1. Li2CaY3S6 [C2/m]: vdW-DF-cx formation energy -2.2 eV atom⁻¹
2. Ti6RhCu [I4/mmm, tetragonal]: LDA (remark: doubtful: it includes the strain energy of another functional's geometry) formation energy -0.2 eV atom⁻¹
3. ZnPbSSe [R3m, rhombohedral]: LDA formation energy -0.5 eV atom⁻¹
4. Pb6GeSi5 [P3m1, trigonal]: PET-MAD-S 1.6 (machine-learned potential) formation energy 0.4 eV atom⁻¹